Computed values

Crystal	System	Functional	Remark	Result
interstitial Ir atom in OSG (SiCOH) with two methyl groups per three Si atoms	charge state +1, averaged over cells	DFT (r2SCAN)	the glass is a bond-switching model	Q$_{Bader}$(Ir) at the initial minimum of the migration path 0.08 e; N↑ − N↓ in the initial state of migration 0 μ_B; distance from Ir to its nearest atom at the start of migration 1.55 Å; deformation energy of the glass, initial site of the hop 8.36 eV
amorphous MoO3 with 4.1 OH per nm² (a model of molybdenum's native oxide)	dichlorobis(cyclopentadienyl)hafnium adsorbed, 1.46 nm² cell	rev-vdW-DF2//r²SCAN+rVV10	not checked against measurements; one patch of a glass that a learned potential made	ΔE$_{ads}$ for the molecularly adsorbed state (negative = stable) -0.86 eV
zinc-blende BAs	C at an interstitial site	hybrid DFT (HSE06)	a lower state may be missing; this method missed its lab check on levels	emission linewidth at 300 K for hole capture by the -1 charge state 0.30 eV
the reaction NiI2* → NiI* + I* on Al/Ni-terminated NiAl(110)	-	RPBE//rev-vdW-DF2	this method puts whole depositions too far uphill	reaction energy with each species adsorbed separately 0.28 eV